When Ag3Au2 [I4/mmm] is calculated with GGA-PBEsol, the electronic density of states near the Fermi level (within about 0.2 eV) is 0.286 states/eV per atom and the energy per atom referenced to the R-3m structure is -9.81 meV per atom.
When fcc Xe [Fm-3m] is calculated with DFT-LDA, the atomic volume is 50.1 Å3/atom.